Calculated properties

CAM-B3LYP gives In2Al2AsP3 (space group P3m1) a computed bandgap energy of 4.21 eV.
HISS predicts that ordered Ba0.75Ca0.25ZnGe (space group C2/m, No. 12) has a computed bandgap energy of 0.00 eV.
vdW-DF-cx predicts that SnPb2SrO (space group P4/mmm, No. 123) has a computed bandgap energy of 0.00 eV.
PBEsol predicts that SrBiAsO6 (space group P312) (-1.2% biaxial strain in the (0001) plane) has a computed bandgap energy of 1.92 eV.
HSE06 predicts that ZrLiCsF6 (space group P312, No. 149) has a computed bandgap energy of 9.15 eV.
LDA gives SnScTe (space group P4/nmm, No. 129) (-0.5% biaxial strain in the (001) plane) a computed bandgap energy of 0.00 eV.
HSE06 gives MoNbN (space group P4/nmm, No. 129) (+2% biaxial strain in the (001) plane) a computed bandgap energy of 0.00 eV.
TASK gives TiAg2NaF7 (space group Cm, No. 8) a computed bandgap energy of 2.77 eV.